r²SCAN predicts that ordered LiSb0.5As0.5 in P212121 has a ρ of 4.11 g/cm3, an E_compound − E_competing phases of 50 meV atom⁻¹ and an energy of cohesion of 2.66 eV/atom.

r²SCAN gives ZnTiN2 in I-42d a ρ of 4.91 g/cm3, an E_compound − E_competing phases of 11 meV atom⁻¹ and an energy of cohesion of 4.99 eV/atom.

GGA-PBEsol gives BaNi2Si in P63/mmc a ρ of 6.11 g/cm3 and a DOS at EF of 0.77 per eV per atom.

r²SCAN gives K2Pb2Ge2O7 in R-3m a ρ of 5.02 g/cm3, an E_compound − E_competing phases of 49 meV atom⁻¹ and an energy of cohesion of 4.40 eV/atom.

r²SCAN gives BaCu2Al in R-3m a ρ of 5.27 g/cm3, an E_compound − E_competing phases of -19 meV atom⁻¹, an energy of cohesion of 3.58 eV/atom and a DOS at EF of 0.47 per eV per atom.

r²SCAN gives L21 Ni2ZrAl a ρ of 6.95 g/cm3, an energy of cohesion of 5.25 eV/atom and a DOS at EF of 0.78 per eV per atom.

r²SCAN gives fcc Ra a ρ of 5.04 g/cm3, an energy of cohesion of 1.45 eV/atom and a DOS at EF of 0.747 per eV per atom. When Ra (Im-3m) is measured, the cohesive energy is 162 kJ/mol (298 K, enthalpy of atomisation at 298.15 K). When Ra (bcc, Im-3m) is measured, the density is 5.5 g/cm³ (293 K).

r²SCAN gives layered perovskite K2SrTa2O7 a ρ of 6.16 g/cm3, an E_compound − E_competing phases of -44 meV atom⁻¹ and an energy of cohesion of 6.28 eV/atom.

GGA-PBE gives Li2Ba3CuAs3 in P-6m2 a ρ of 4.95 g/cm3, an E_compound − E_competing phases of 22 meV atom⁻¹ and an energy of cohesion of 3.27 eV/atom.

r²SCAN predicts that Lu2PI in R-3m has a ρ of 8.43 g/cm3, an E_compound − E_competing phases of 157 meV atom⁻¹, an energy of cohesion of 4.64 eV/atom and a DOS at EF of 0.38 per eV per atom.

r²SCAN predicts that LaB2C6 in Amm2 has a ρ of 3.57 g/cm3, an energy of cohesion of 7.00 eV/atom and a DOS at EF of 0.152 per eV per atom.

r²SCAN predicts that Ba2SrSi in Pnma has a ρ of 3.68 g/cm3 and an energy of cohesion of 2.90 eV/atom.

r²SCAN predicts that orthorhombic BaF2 in Pnma has a ρ of 5.43 g/cm3 and an energy of cohesion of 5.43 eV/atom. In the lab, it shows a density of 5.409 g/cm³ (orthorhombic). In the lab, BaF2 (Fm-3m) shows a cohesive energy of 1533 kJ/mol (atomization energy of the solid, per formula unit).

r2SCAN+rVV10 predicts that filled Re3B-type V3PN has a ρ of 6.02 g/cm3, an E_compound − E_competing phases of 18 meV atom⁻¹, an energy of cohesion of 5.73 eV/atom and a DOS at EF of 0.62 per eV per atom.

r2SCAN+rVV10 predicts that Pt2TiS6 in P-31m has a ρ of 5.98 g/cm3, an E_compound − E_competing phases of 38 meV atom⁻¹ and an energy of cohesion of 4.72 eV/atom.

r²SCAN gives CsSrF3 in R-3 a ρ of 3.87 g/cm3 and an energy of cohesion of 4.64 eV/atom.

r2SCAN+D3 gives BaIrN in P4/mmm a ρ of 8.94 g/cm3, an E_compound − E_competing phases of -147 meV atom⁻¹ and a DOS at EF of 0.29 per eV per atom.

r²SCAN predicts that MgBe2AlN3 in P63mc has a ρ of 3.14 g/cm3, an E_compound − E_competing phases of 44 meV atom⁻¹ and an energy of cohesion of 5.18 eV/atom.

r²SCAN gives Ca2Ac3Ni2N3 in Cmmm a ρ of 7.28 g/cm3, an E_compound − E_competing phases of 59 meV atom⁻¹, an energy of cohesion of 4.63 eV/atom and a DOS at EF of 0.28 per eV per atom.

r2SCAN+rVV10 gives BNH2 in R3m a ρ of 1.82 g/cm3, an E_compound − E_competing phases of 38 meV atom⁻¹ and an energy of cohesion of 4.61 eV/atom. In the lab, BNH2 (tetragonal, P41212) shows a density of 1.115 g/cm³ (115 K, calculated from lattice parameters).

GGA-PBEsol predicts that MgVFe4Si2 in P4/mmm has a ρ of 6.73 g/cm3 and a DOS at EF of 0.71 per eV per atom.

r2SCAN+rVV10 gives chalcopyrite AgGaTe2 a ρ of 5.96 g/cm3, an E_compound − E_competing phases of -25 meV atom⁻¹ and an energy of cohesion of 3.10 eV/atom. As measured, it has a density of 6.05 g/cm³ (chalcopyrite, X-ray) and a cohesive energy of 2.81 eV per atom (heat of atomization).

r2SCAN+rVV10 gives AlTeBr in P63mc a ρ of 4.00 g/cm3, an E_compound − E_competing phases of -19 meV atom⁻¹ and an energy of cohesion of 3.44 eV/atom.

r²SCAN predicts that SrAu2Ge2 in I4/mmm has a ρ of 9.70 g/cm3, an E_compound − E_competing phases of -7 meV atom⁻¹, an energy of cohesion of 3.79 eV/atom and a DOS at EF of 0.30 per eV per atom. When SrAu2Ge2 (I4/mmm) is measured, the density is 9.89 g/cm³ (ThCr2Si2 type, X-ray density, X-ray diffraction).